First-principles data

ordered Hf₀.₅Zr₀.₅O₂ (Pc), (Y_Zr + La_Zr) complex, polar orthorhombic phase, Hf and Zr in alternate (001) planes, charge -1, spin 1/2, about C1 symmetry, nucleus: O with 1 Hf at 2.06 Å, 1 O at 2.12 Å, 1 Y at 2.23 Å and 1 La at 2.29 Å, with the most spin; HSE06 (remark: this charge is never the stable one); isotropic part of the ¹⁷O hyperfine tensor: -58.5 MHz; uniaxial hyperfine constant b of the oxygen-17 nucleus (A∥ = a + 2b): -89.7 MHz; ¹⁷O quadrupole coupling constant: -9.79 MHz; asymmetry parameter η: 0.30; Voronoi atomic spin population ρ: 0.551 electrons; l = 0 projected spin population in the atom's PAW sphere: 0.011 electrons
Ru(0001), with a full layer of H in fcc hollows, C atom (in a molecule with no bond to the surface; bonded to 3 H and N; one of 6 alike) of intact adsorbed HfCp(NMe2)3, coverage 0.99 per nm²; r2SCAN+rVV10 (remark: at best metastable, as a reacted form is lower); length of the shortest carbon–hydrogen bond: 1.09 Å; largest bonded C–H distance: 1.10 Å; bond length d(C-N): 1.45 Å; height z (z = 0 at the top heavy atom of the adsorbate-free surface): 3.8 Å
amorphous GeSe₂ network, reaction Se-Se + HCl → Se-Cl + H-Se of one molecule with one Se-Se bond, at one 2.34 Å bond picked for a low transition state and for a low product, with the attacked Se bonded to 1 Se and 1 Ge, and the leaving Se to 1 Se and 1 Ge at an angle of 101° to the bond, at the transition state; r2SCAN+rVV10 (remark: a learned potential made the glass; other bonds change too; the highest of 2 saddles; the attacked bond doesn't fully break); atoms-in-molecules (AIM) charge on the Se undergoing attack: 0.20 e; QTAIM charge of the leaving Se atom: -0.42 e; Bader charge q of the Cl from the incoming molecule: -0.42 e; partial charge (Bader) on the transferred H: 0.04 e
Ge vacancy near the interface of HfO₂/SiO₂ on Si₀.₇₅Ge₀.₂₅(001) strained in-plane to Si, at 3.1 Å into Si₀.₇₅Ge₀.₂₅ off interface 4, the Si₀.₇₅Ge₀.₂₅ (001) lower face bordering SiO₂, with bonds to 2 Ge and 2 Si; HSE06 (remark: one site in one model); spin-only total magnetic moment of the supercell, charge state +1: 1 μB; min. Si-Ge distance across vacancy (charge state +1): 2.72 Å; Hirshfeld spin population of the most spin-polarized atom, Si, charge state +1: 0.54 μB
SiHI(ads) → SiH(ads) + I(ads) on Si-terminated Mo₅Si₃(110); optB88-vdW//rev-vdW-DF2 (remark: the same calculation in rev-vdW-DF2 missed its lab check); transition-state energy relative to the adsorbed reactant: 0.29 eV
amorphous SrTiO₃ network, reaction Ti-O + HCl → Ti-Cl + H-O of one molecule with one Ti-O bond, for one 1.8 Å Ti–O bond chosen for a low-energy transition state, attacked Ti bonded to 5 O, leaving O bonded to 2 Ti and 1 Sr at 95° and 143° to that bond; r2SCAN on r2SCAN+rVV10 geometries (remark: the same calculation in r2SCAN+rVV10 missed its lab check on reaction energies; a learned potential made the glass; other bonds change too; the search is unsure in glasses with a metal; the molecule falls apart with no barrier; the attacked bond doesn't fully break); reaction energy relative to the gas-phase molecule and the pristine glass (negative = exothermic): -1.03 eV
amorphous gallium-zinc oxide (1:1 Ga:Zn), O atom (neighbours Ga at 1.85 Å (which has 4 O), Zn at 1.92 Å (4 O), Zn at 2.02 Å (4 O)), non-defective cell, melt-quench realization 5, spectrum broadened by 1 eV, photon energies calibrated using the experimental ZnO peak; LAK with a full core hole on r2SCAN geometries (remark: not checked against measurements; a learned potential made the glass); O K-edge σ_abs at peak 1 of 4: 0.83 Mb; maximum cross-section σ_max of O K-edge absorption peak 2 of 4: 1.10 Mb; O K-edge absorption cross section at the 3rd of 4 peaks: 0.37 Mb; peak absorption cross section σ_peak at the oxygen K edge (4th peak out of 4): 0.37 Mb
tetragonal germania, Cr_Ge, charge +1, spin 1/2, about D2h symmetry; HSE06; total net spin on chromium atoms: 1.29 electrons; total net spin on germanium atoms: 0.04 electrons; total net spin on oxygen atoms: -0.33 electrons
(0001)-oriented AlN with three-quarters of a monolayer of fluorine atoms, referenced to the topmost aluminum layer, surface Al atom (bonded to F and 3 N; 1.7 Å below the adsorbate-free surface's top heavy atom; one of 2 alike) beside intact adsorbed TiCl4, adsorbed at an areal density of 1.00/nm²; HSE06 ΔSCF on r2SCAN+rVV10 geometries (remark: its lab check passed, but had no case like this; the slab has an unscreened polarization field; the slab's own field lowers the top's lines by roughly 0.55 eV against the substrate's; its calibration, in a metal, may not carry over; a bond of the surface opens); E_B(Al 2p3/2) (adsorbate-free surface E_vac = 0, calibrated to one experimental line): 79.77 eV
ruthenium aluminide (RuAl) (Pm-3m), Hf_Al; RPBE on r2SCAN geometries (remark: not checked against measurements); Hf impurity formation energy, referenced to bulk Hf and bulk Al: -0.24 eV
4H-SiC (P63mc) at a substitutional Te doping level of 3.8×10²⁰/cm³ (0.781% of C lattice sites), supercell with periodic neutral dopants, hexagonal site, 4 nearest-neighbour Si, lattice vectors of the undoped host (r2SCAN), site symmetry m, scalar-relativistic (no SOC); LAK on r2SCAN geometries (remark: not checked against measurements; another form is close in energy, and other methods may prefer it); doping-induced shift of the lowest sublevel of the split valence band edge: -0.144 eV; spectral weight of the lowest sublevel of the split valence band edge: 7 %; E_v(doped) − E_v(undoped) for the second-lowest sublevel of the split edge: -0.080 eV; spectral weight of the second-lowest sublevel of the split valence band edge: 29 %; shift of the third-lowest valence-band-edge sublevel upon doping: 0.058 eV; share of spectral weight in the third-lowest sublevel of the split VBM: 40 %
iridium dioxide (IrO₂) (P4₂/mnm), Cᵢ, metastable kick-out configuration, C on an O site with that O pushed out, coordinated by 1 O, O relaxed off-lattice, 0.46 Å from nearest ideal O site; r2SCAN (remark: not checked against measurements); E − E_min, E_min being r2SCAN's most stable C site (1 O neighbours, host O off its ideal sites), without zero-point correction: 0.11 eV
sinoite (disilicon dinitride oxide), (C_N + B_Si) complex, charge -1, spin 1/2, about C1 symmetry, nucleus: B with 1 O at 1.49 Å, 2 N at 1.60 Å and 1 C at 1.63 Å, part of the defect, 1.63 Å from the atom with the most spin; HSE06 (remark: in a test radical the isotropic part was over 25% off the all-electron value); principal ¹¹B hyperfine coupling constant of smallest magnitude: -19.9 MHz; boron-11 HFC principal value (second largest in magnitude): -23.6 MHz; boron-11 HFC principal value (largest in magnitude): -25.3 MHz; core-polarization contribution to the ¹¹B isotropic hyperfine coupling constant: 1.97 MHz
amorphous Ga2O3, O atom (bonded to 3 Ga; 3.66 Å from the defect) at an O vacancy holding two H (charge +2; as one H on metal and a hydroxyl; the missing O was bonded to 3 Ga; nearest metals Ga at 1.7 Å, Ga at 2.1 Å, Ga at 2.9 Å, Ga at 3.3 Å and Ga at 3.4 Å); LAK on r2SCAN geometries (remark: such values missed their lab check; a learned potential made the glass); ¹⁷O C_Q: 6.72 MHz
a free-standing (001) film of 6 cation layers cut from monoclinic (P21/c) HfO2, 2×1 cell, bare, doped with 2 Dy for Hf and 1 O vacancy per 53 Å² cell, dopants in the outermost cation layer; one-shot HSE06 on r2SCAN+rVV10 orbitals and geometries (remark: not checked against measurements; the k-mesh can miss a band edge; 4f levels left out); ionisation energy at the face closer to the dopants: 7.46 eV; ionisation energy of the far face: 8.10 eV; electron affinity of the surface near the dopants: 2.43 eV; EA (far face): 3.08 eV; calculated electronic band gap (counting any surface states): 5.02 eV
shorted metal-insulator-metal capacitor with RuAl(110) electrodes and a wurtzite AlN(0001) dielectric, 8 cation planes thick, CsCl-type RuAl strained to fit the film, abrupt single-domain model, polarized from bottom to top, with one N moved from the film's outermost layer into the electrode at the bottom interface, one per 83 Å², neutral cell; LDA on r2SCAN+rVV10 geometries (remark: not checked against measurements; the electrode is strained by up to 6.2%); ΔE for N transfer (film → electrode): 1.90 eV
TaB2 (P6/mmm), added Cr atom, having taken the site of one B, which it pushed off; r2SCAN; Cr magnetic moment: 0 μB; Ω_rel: 20.3 Å3; shortest chromium-boron distance: 1.94 Å
B1 magnesia, Tc_Mg, total magnetization (μB): 2 for q = +1, 1 for q = 0; HSE06 (remark: such values missed their lab check); Franck–Condon energy E_FC in final charge state +1, from the ground-state geometry of initial charge state 0: 1.19 eV; HR factor, q = +1, starting at the q = 0 geometry: 15; ħω_eff, charge state q = +1, along the +1/0 configuration coordinate: 77 meV; Franck–Condon energy E_FC in final charge state 0, from the ground-state geometry of initial charge state +1: 1.21 eV; HR factor, q = 0, starting at the q = +1 geometry: 15; ħω_eff, charge state q = 0, along the +1/0 configuration coordinate: 76 meV
amorphous indium-gallium oxide (2:1 In:Ga), O atom (bonded to 3 In and 1 Ga at 1.96 to 2.25 Å), pristine, quenched model 5; r2SCAN (remark: such values missed their lab check; a learned potential made the glass); ¹⁷O C_Q: -2.14 MHz; electric field gradient asymmetry parameter: 0.61
surface reaction CH₂CH(CH)O(ads) + O(ads) → CHCH(CH)O(ads) + OH(ads) on Ir(100); rev-vdW-DF2 (remark: this method missed its lab check); E_a relative to separately adsorbed reactants: 1.07 eV
zircon (ZrSiO₄), Hᵢ, C1 geometry, q = +1; RPBE at r2SCAN's lattice; H-O bond distance at the defect site: 1.007 Å; H···O distance from the defect H atom to the nearest acceptor it points toward: 1.811 Å
sphalerite zinc telluride, V_Zn, ground-state configuration in each charge state; HSE06 (remark: not checked against measurements); change in defect formation energy at -1.5% volumetric strain under hydrostatic deformation, charge state -1, Fermi level at the VBM: -81 meV; change in defect formation energy at +1.5% volumetric strain under hydrostatic deformation, charge state -1, Fermi level at the VBM: 62 meV; ΔE_f at -2% biaxial strain in the (001) plane, lowest-energy defect orientation, q = -1, E_F = E_VBM: -229 meV; ΔE_form (-1% strain, uniaxial stress ∥ [110], q = -1, E_F at VBM, most stable orientation): -104 meV; ΔE_form (+1% strain, uniaxial stress ∥ [110], q = -1, E_F at VBM, most stable orientation): -21 meV
GaEt3 adsorbed on Si(111), with one Cl on each top Si atom, coverage 0.87 per nm², intact; RPBE-D3//r2SCAN+rVV10 (remark: not checked against measurements); E_ads (negative for stable adsorption): -0.48 eV
the gas-phase dissociative electron attachment e⁻ + HfH(NMe2)2 → HfH(NMe2) + NMe2⁻; B2GP-PLYP-D3(BJ)//ωB97X-D3(BJ) (remark: not checked against measurements; the spin-orbit correction may lower a closed shell slightly too much); thermodynamic energy threshold E_thr at 0 K: 3.62 eV
4H-silicon carbide, vanadium-on-silicon substitution paired with a carbon-on-silicon antisite, 4H polytype, charge +1, Cs symmetry, local vibrational mode: the 3rd highest of 6 found about its light atoms, in a phonon gap; PBEsol at r2SCAN's lattice (remark: its lab check passed, but had no case like this; the defect has a further local mode, which wasn't calculated); harmonic wavenumber ν̃: 713 cm^-1
step Al(CH₃)₂Cl* → Al(CH₃)₂* + Cl* on Cp-precovered Al₃Sc(111) (Al/Sc termination, 3.0 Cp nm⁻²), in-plane cell area 2.03 nm²; optB88-vdW//rev-vdW-DF2 (remark: the same calculation in rev-vdW-DF2 missed its lab check on clean surfaces' barriers; the saddle has no imaginary mode on a rigid slab; the surface itself rearranges; may include a further rebuilding of the surface); transition-state energy relative to the gas-phase reactant: -0.70 eV
monoclinic hafnia, (Ta_Hf + Sc_Hf) complex, charge -1, spin 1/2, about C1 symmetry, nucleus: Hf with 7 O at 2.05 to 2.25 Å, 3.44 Å from the atom with the most spin; r2SCAN on HSE06 geometries (remark: hardly checked against measurements for such a metal; the isotropic part lacks core polarization); ¹⁷⁷Hf Fermi contact hyperfine interaction: 12.9 MHz; axial part (A∥ − A_iso)/2 of the ¹⁷⁷Hf hyperfine tensor: 0.42 MHz
interstitial Sb in amorphous TiSi, inserted into the largest voids, then relaxed, average over sites; r2SCAN (remark: this method missed its lab check; a learned potential made the glass; single hops understate the barrier to diffusion); lowest single-hop migration barrier: 1.69 eV; solution energy at the easiest hop's saddle against bulk Sb: 2.84 eV
o-Hf₀.₅Zr₀.₅O₂ (Pca2₁, polar), (101) film, biaxial strain ε = 0%, one Hf₁₆Zr₁₆O₆₄ quasirandom cell, lowest-lying unconstrained +P to −P path found, 32 f.u.; HSE06 on r2SCAN+rVV10 geometries; calculated electronic band gap (at the transition state): 5.74 eV
α-germanium, Crᵢ, 1 × 10^20 defects per cm^3, each with charge +1 and 5 unpaired electrons, no phonon scattering by free carriers; r2SCAN + T-matrix and Boltzmann transport (remark: this method missed its lab check on dopants that give free carriers; leaves out scattering by the defect's spin or reorientation); average inverse relaxation time for phonon-defect scattering at 0.5 THz (force-constant change ΔK only): 0.023 ns⁻¹; average inverse relaxation time for phonon-defect scattering at 1 THz (force-constant change ΔK only): 0.40 ns⁻¹; average inverse relaxation time for phonon-defect scattering at 1.5 THz (force-constant change ΔK only): 3.3 ns⁻¹; average inverse relaxation time for phonon-defect scattering at 2 THz (force-constant change ΔK only): 42 ns⁻¹; average inverse relaxation time for phonon-defect scattering at 3 THz (force-constant change ΔK only): 20 ns⁻¹; average inverse relaxation time for phonon-defect scattering at 4 THz (force-constant change ΔK only): 30 ns⁻¹
amorphous multicomponent oxide with In, Ga and Zn cations in a mole ratio of 3:2:1, O atom (bonded to 2 In and 2 Ga at 1.91 to 2.41 Å), pristine, quenched model 8; HSE06 on r2SCAN geometries (remark: such values missed their lab check; a learned potential made the glass); ¹⁷O C_Q: 3.17 MHz
Ag at the Mo(110)/TiN(001) coincidence interface, 1 solute per 0.84 nm², 12:10 surface unit cell match, twist angle 26.2°, TiN strain -1.9% and -4.1%; PBEsol (remark: the same calculation in r2SCAN missed its lab check; an idealized interface, with no sites tried inside the TiN; the fracture surfaces are metastable); Δ(2γ_int) per solute atom in the Rice-Wang model, solute on the Mo fracture surface (negative = embrittling): -1.23 eV